Calculated properties

Sr2Eu2Sb2O in I4/mmm by DFT-HSE06 => computed lowest direct bandgap 0.73 eV
PbS in P21/m by DFT-HSE06 => computed lowest direct bandgap 1.36 eV, computed E_gap with SO coupling 1.12 eV, computed spin-orbit-corrected direct band-gap energy 1.23 eV; vs observed: PbS (Fm-3m): band gap = 0.41 eV (direct); PbS (rocksalt, Fm-3m): smallest direct gap = 0.41 eV (300 K)
Cs2PbZn2Te4 in C2/m by r2SCAN+rVV10 => computed lowest direct bandgap 1.31 eV, computed E_gap with SO coupling 0.87 eV
Sr2PtO4 in Pbam by DFT-r2SCAN => computed lowest direct bandgap 1.33 eV, computed E_gap with SO coupling 1.19 eV
Y6CrGe2S14 in P1 by DFT-HSE06 => computed lowest direct bandgap 1.74 eV
TlBa2BiS5 in Cmc2_1 by DFT-HSE06 => computed lowest direct bandgap 1.68 eV, computed E_gap with SO coupling 1.21 eV, computed spin-orbit-corrected direct band-gap energy 1.65 eV
Y2OBr3 in C2/m by DFT-HSE06 => computed lowest direct bandgap 1.55 eV, computed E_gap with SO coupling 1.47 eV
KNbPSe5 in C2/m by DFT-HSE06 => computed lowest direct bandgap 1.32 eV, computed E_gap with SO coupling 1.29 eV
Cs2InVI6 in C2/m by DFT-HSE06 => computed lowest direct bandgap 1.09 eV, computed E_gap with SO coupling 1.02 eV
CaLaMnFeO6 in Pc by DFT-HSE06 => computed lowest direct bandgap 3.29 eV
antifluorite disodium oxide by DFT-HSE06 => computed lowest direct bandgap 3.50 eV, computed E_gap with SO coupling 3.50 eV
CePaMoO6 in P-31c by DFT-HSE06 => computed lowest direct bandgap 1.36 eV